Computed values

crystal & symmetry & system & theory & remark & electron effective mass [electron masses] \\
\hline
ScFeCl$_{6}$ & #146 & - & rev-vdW-DF2 & doubtful & 4.18 \\
InGa$_{2}$B$_{3}$N$_{3}$P$_{3}$ & #157 & - & DFT (r2SCAN) & - & 0.23 \\
SnSiO$_{4}$ & #69 & - & DFT (PBEsol) & - & 0.52 \\
SrCaC2H4O6Cl2 & Cm & - & DFT (PBEsol) & doubtful & 3.66 \\
Ge$_{2}$NBr & #31 & two-dimensional (2D) nanosheet, 2 layers & DFT (LDA) & - & 0.28 \\
Sb$_{8}$TeSe$_{4}$S$_{7}$ & #6 & - & r²SCAN+rVV10 & - & 0.33 \\
ZrGeSi$_{4}$N$_{8}$ & #6 & - & revPBE & - & 0.82 \\
Cs$_{2}$SiCl$_{3}$F$_{3}$ & #42 & - & DFT (LDA) & - & 0.57 \\
2H-MoTe2 & P63/mmc & sheet, 4 layers & rev-vdW-DF2 & - & 0.53 \\
InAlO$_{3}$ & #161 & - & revPBE+D3(BJ) & - & 0.31 \\
LiGeSiN3 & Cm & - & DFT (LDA) & - & 0.45 \\
AgCu$_{3}$O$_{2}$ & #64 & - & DFT (LDA) & - & 0.80 \\